Compound  Space group  Case  Method  Result
PbCO3  R3m  wavelength: 1064  at 1064 nm, r2SCAN carried to HSE06's gap by Miller's rule  maximum phase-matched d_eff at 1064 nm 5.98 pm/V; nonlinear optical figure of merit d²/n³ for phase matching at 1064 nm 4.362 pm²/V²; d_powder(1064 nm) 4.49 pm/V; maximum second-order NLO coefficient d with the second harmonic co-polarized with the 1064 nm pump 6.55 pm/V
CaTe3  Im-3m  -  r2SCAN, for the best-conducting or the mean polarisation  first plasmon energy Ep (best-conducting or mean polarisation) 3.15 eV